DFT results

At the r2SCAN+rVV10 level, the etch step (*O)Si(CH3)3 + HF(g) → *OH + SiF(CH3)3(g) (HF breaking the last Si-O back bond) on α-cristobalite SiO2(101) with mixed OSiMe3/OH termination (2.4 and 2.4 nm⁻², respectively) (surface unit cell of 1.63 nm²) shows a d_O-H (new bond, product) of 0.97 Å.